DFT results

[LDA] Ti4Mo2CoNi (space group I4/mmm) (remark: doubtful: it includes the strain energy of another functional's geometry): energy of mixing from Ti2MoNi and Ti2MoCo in the P4/mmm structure = -4.468 meV/atom